Computed values

Crystal	Space group	Theory	Theoretical smallest direct gap [eV]
rock-salt MgS	-	B3LYP	5.434
ScPb2TaS6	Fm-3m, No. 225	DFT-HSE06	0.805